DFT results

With r2SCAN, we obtain for CdMgO6Sn2 (Pm) a ΔEf of -1.9 eV atom⁻¹. With PBEsol+DMFT, we obtain for AuCNb2 (R-3m) a maximum dynamically screened moment of a d shell in the paramagnetic state of 0.046 Bohr magnetons, a maximum instantaneous local moment of a d shell of 1.695 Bohr magnetons and a QP mass enhancement of 1.075. Calculations on Ta2TiW (Fm-3m) (cell parameters taken from Ta2WCu) with vdW-DF-cx (remark: without LO-TO splitting) yield a highest Γ-point phonon frequency of 256 cm^-1. With PET-OMat-S (machine-learned potential), we obtain for La2Ni2GeSi (P-6m2) a ΔEf of -0.7 eV atom⁻¹. Calculations on Ag2Rh3Zn (P4/mmm) (on the lattice of Ag2Cu3Zn) with r2SCAN yield a calculated VBM–CBM gap of 0.0 eV. With PBEsol, we obtain for MnP-type vanadium monosulfide a resistivity ρ at 300 K of 73 μΩ·cm. Calculations on CN2RuTa2 (Pm) with HSE03+SOC yield an electronic DOS in a window of about ±0.2 eV centered on the Fermi energy of 0.342 states/eV per atom. Calculations on Ge2LuO7Sc (C2) with LDA (VWN) yield a calculated smallest direct gap of 3.990 eV. Calculations on AlBiHNa (P6_3mc) with r2SCAN+D3(BJ) yield an effective mass of electrons of 0.09 m_e. Calculations on Au3Zn (P-6m2) with r2SCAN yield an electronic DOS in a window of about ±0.2 eV centered on the Fermi energy of 0.295 states/eV per atom, a ⟨vF⟩ of 10.04 10⁵ m/s, a ħω_p (directional average) of 7.729 eV, an ab-plane unscreened plasma frequency of 7.785 eV, a ħω_p,c of 7.617 eV and an orientation-averaged ρλ product of 9.703 10⁻¹⁶ Ω m². With PBEsol+DMFT, we obtain for Mn2VAl3 (P4/mmm) a calculated VBM–CBM gap of 0.0 eV. Calculations on Hf2SeTe (Pc) with HSE06 yield a cell volume per atom of 21 Å³/atom. Calculations on InO3Sb (Pnma) with r2SCAN+D4 yield a calculated VBM–CBM gap of 2.2 eV. Calculations on ZnAlPS (R3m) (+1% biaxial strain in the (10-10) plane) with PBE0-1/3 yield a calculated VBM–CBM gap of 4.1 eV. Calculations on HIOSr (P6_3mc) (under 1.5 GPa) with PET-OMat-S (machine-learned potential) yield a cell volume per atom of 22 Å³/atom. With PBEsol, we obtain for HfK2O6Te (Fm-3m) (+2.4% axial strain along [001] at fixed cross-section) (remark: without LO-TO splitting) a highest Γ-point phonon frequency of 801 cm^-1. With PBEsol, we obtain for Al4BiIn2P5 (P3m1) an elastic stiffness constant C33 of 132.7 GPa, an elastic stiffness constant C44 of 26.80 GPa, a νH of 0.306, a longitudinal sound velocity vl (polycrystalline) of 5.164 km/s, a transverse elastic wave velocity in the polycrystal of 2.732 km/s and a ΘD (elastic) of 316.6 K. With r2SCAN+SOC, we obtain for Ti3Zr (Cmcm) a ΔEf of 0.1 eV atom⁻¹. Calculations on BePb3S4 (I-42m) with HSE06 yield a density of 5.467 g/cm3, a ⟨dNN⟩ of 2.419 Å, a lattice parameter a of 6.197 Å, a c-axis length of 12.00 Å and an avg. NN distance at the Pb site (4 neighbors) of 2.863 Å. With PBEsol, we obtain for AgBaIrH6 (F-43m) an effective mass of electrons of 0.62 m_e. With PBEsol, we obtain for B2Co3Y (P6/mmm) (under 20 GPa) a lowest zone-center optical phonon frequency (negative if imaginary) of 180.7 cm^-1. Calculations on corundum vanadium(III) oxide with r2SCAN (remark: doubtful: the cell's symmetry or starting geometry may have kept it from a lower structure; without LO-TO splitting) yield a highest Γ-point phonon frequency of 570 cm^-1. Calculations on MgPoTeZn (Cc) with mTASK yield a directional harmonic mean hole mass ⟨1/mh*⟩⁻¹ of 0.459 m_e. Calculations on LaNaO4Zr (P4/nmm) with PBEsol (remark: doubtful) yield a directional harmonic mean hole mass ⟨1/mh*⟩⁻¹ of 5.172 m_e.